Computed values

| formula | symmetry | system | functional | remark | result |
|---|---|---|---|---|---|
| W4S3Se5 | Pm | +0.8% biaxial strain in the (001) plane | rev-vdW-DF2 | doubtful | mean electron mass 0.52 electron masses |
| PbGe$_{7}$SeTe$_{7}$ | No. 8 | - | PBEsol | - | computed band gap 0.24 eV |
| SnZnRb$_{2}$Te$_{4}$ | No. 121 | -1.5% uniaxial strain along [001] | SevenNet-l3i5 (machine-learned potential) | - | volume 36.9 Å³ per atom |
| Ti$_{3}$Si | No. 225 | - | r2SCAN | - | elastic Debye temperature 463.8 K |
| Al$_{2}$Ni$_{3}$PdTa$_{2}$ | No. 156 | on the lattice of Zr2PdNi3Al2 | LDA | doubtful: the average over energy may be far from the value at the Fermi level itself, and can even change the other way | density of states within about 0.2 eV of the Fermi level 0.653 states/eV per atom |
| ordered Ga$_{0.375}$Al$_{0.625}$P$_{0.125}$As$_{0.875}$ | No. 160 | - | GFN1-xTB (tight binding) | - | volume 22.4 Å³ per atom |
| Sr4Ag3Sn | Pmm2 | +3% biaxial strain in the (001) plane, other dimensions held | PBEsol | - | density of states within about 0.2 eV of the Fermi level 0.710 states/eV per atom; mean in-plane stress, positive in tension 1.911 GPa |
| Na4CuBr5 | R3m | - | PET-MAD-S 1.6 (machine-learned potential) | without LO-TO splitting | top optical phonon 232 cm⁻¹ |
| ordered Mg$_{0.25}$Hg$_{0.75}$S$_{0.625}$Se$_{0.375}$ | No. 156 | - | HSE06 | - | computed band gap 0.41 eV |
| Cd$_{2}$Zn$_{4}$Mo | No. 139 | - | HSE06 | - | bulk modulus 90 GPa |
| Nb4MoSi3C8 | P3m1 | -0.8% biaxial strain in the (0001) plane | r2SCAN | - | volume 12.5 Å³ per atom |
| Zn$_{5}$Au | No. 65 | - | AM05 | - | volume 14.4 Å³ per atom |
| Nb$_{4}$TiC$_{4}$ | No. 87 | -1% uniaxial strain along [110] | PET-MAD-S 1.6 (machine-learned potential) | - | energy relative to the unstrained cell 1.461 meV/atom; uniaxial stress, positive in tension -3.724 GPa |
| ordered MnSb$_{0.5}$As$_{0.25}$P$_{0.25}$ | No. 164 | - | r2SCAN | - | transverse speed of sound in a polycrystal 2.283 km/s; elastic Debye temperature 290.8 K |
| Mo$_{4}$CrSc | No. 12 | - | r2SCAN | - | density 8.523 g/cm³; mean distance to the nearest neighbour 2.674 Å; lattice constant a 9.929 Å; lattice constant b 3.146 Å; lattice constant c 6.330 Å; β of the conventional cell 108.6 ° |
| ordered In$_{0.25}$Al$_{0.75}$As$_{0.25}$Sb$_{0.75}$ | No. 156 | on the lattice of GaAl3AsSb3 | HSE12s | - | computed smallest direct gap 1.119 eV |